According to HSE06@PBE, the (100) surface of NaLiC2 [Imm2] (8.1 Å film) has a theoretical band gap E$_g$ of 4.83 eV. According to GGA-PBEsol, monoclinic Ge$_2$Bi$_2$Te$_5$ [Cm] has a density of 7.080 g/cm3, an average nearest-neighbor distance of 2.872 angstrom, a cell parameter a of 13.55 angstrom, a b of 6.097 angstrom, a cell length c of 9.560 angstrom and an angle between the a and c axes of the conventional cell of 134.5 deg. Experiment gives Ge2Bi2Te5 (trigonal, P-3m1) a density of 7.28 g/cm³ (87 K, calculated from lattice parameters). At the WC level, neutral antisite calcium on the lanthanum sublattice in cubic CaLaCd$_2$ [Fm$\bar{3}$m] (supercell of 32 atoms) shows an electronic density of states near the Fermi level (within about 0.4 eV) of 0.711 states/eV per atom. According to DFT-LDA, the (010) surface of Ga4PAs3 [Cm] (8.0 Å film) has an E$_{vac}$ − E$_{VBM}$ of 5.20 eV. At the GGA-PBEsol level, a monoclinic ordered ZnS$_{0.5}$Se$_{0.5}$(010) slab [Cm] (9.7 Å thick layer) shows a surface formation energy of 0.46 J m-2. According to revPBE+D3(BJ), Se substituting for Te (site 1 of 3) in a sheet of BiSb3S3Te3 (1 in 6) (remark: doubtful) has an E$_{vac}$ − E$_{VBM}$ of 4.86 eV. According to PET-OMAD-S (machine-learned potential), orthorhombic Hf$_2$ZrCN$_2$ [Imm2] (remark: without LO-TO splitting) has a highest-frequency Γ mode without LO–TO splitting of 621 1/cm. At the GGA-PBEsol level, a neutral vacant oxygen site in trigonal La$_2$O$_2$Se (lanthanum oxyselenide) [P$\bar{3}$m1] (supercell of 30 atoms) shows a mean radial displacement of the defect's first coordination shell (positive outward) of 0.107 angstrom and a displacement d$_{max}$ of the most displaced host atom of 0.113 angstrom. According to GGA-PBEsol, orthorhombic CaZnSnSe$_4$ [Aem2] has a reciprocal of the direction-averaged inverse hole effective mass of 1.838 mₑ. At the GGA-PBE level, a neutral Si vacancy (site 1 of 7) in Sn2Si7C [P1] (30-atom cell) shows a theoretical E$_{gap}$ (HOMO-LUMO) of 0.000 eV. According to GGA-PBEsol, a monoclinic CoAl$_6$(100) slab [C2/m] (4.3 Å thick layer) (remark: doubtful: it includes the strain energy of another functional's geometry) has a surface formation energy of 1.37 J m-2. At the GGA-PBE level, a hexagonal Pt$_2$Si$_3$(0001) slab [P6$_3$/mmc] (6.0 Å thick layer) shows a work function Φ of 4.21 eV.